Computed values

Calculations on Al2GaTi9 (P4/mmm, no. 123) with DFT-r2SCAN yield an interband imaginary permittivity ε″ at 3 eV of 15 and an interband imaginary permittivity ε″ at 5 eV of 8.3.
Calculations on Mn5LaSr4O13 (P2/m, no. 10) with r2SCAN+U yield a mean net atomic charge of Sr from Bader analysis of 1.60 e, a mean net atomic charge of La from Bader analysis of 2.16 e, a mean net atomic charge of Mn from Bader analysis of 1.74 e and a mean net atomic charge of O from Bader analysis of -1.33 e.
With DFT-r2SCAN, we obtain for ordered Ba0.5Sr0.5Au2 (P6/mmm, no. 191) a mean net atomic charge of Ba from Bader analysis of 1.38 e, a mean net atomic charge of Sr from Bader analysis of 1.46 e and a mean net atomic charge of Au from Bader analysis of -0.71 e.
Calculations on Nb5Cr (Cmmm) with DFT-r2SCAN yield a total magnetic moment per atom of 0.0 Bohr magnetons per atom.
With DFT-r2SCAN, we obtain for Zn8Cu3Ba3 (Immm, no. 71) an occupation n_5p per Ba atom of 6.0, a centroid of the occupied Ba 5p PDOS (EF = 0) of -14.01 eV, an occupation n_3d per Cu atom of 9.8, a centroid of the occupied Cu 3d PDOS (EF = 0) of -2.99 eV, an occupation n_3d per Zn atom of 10 and a centroid of the occupied Zn 3d PDOS (EF = 0) of -7.38 eV.
Calculations on PdNi6Fe (P4/mmm, no. 123) with DFT-r2SCAN yield a mean imaginary part of the interband dielectric function from 800 to 2500 nm of 42.
Calculations on Ga2MnTa6 (P-62m, no. 189) with DFT-r2SCAN yield an electric field gradient Vzz at Mn of 7.38 ×10²¹ V/m², a quadrupole asymmetry parameter for manganese of 0.00, a Mn quadrupolar coupling magnitude of 58.9 MHz, a highest Mn NQR frequency of 17.7 MHz, an electric field gradient Vzz at Ga of 6.92 ×10²¹ V/m² and a quadrupole asymmetry parameter for gallium of 0.00.
With DFT-HSE06, we obtain for Ba3U2SnS9 (P-3m1) a theoretical smallest valence-to-conduction band separation at the same k-point of 1.24 eV.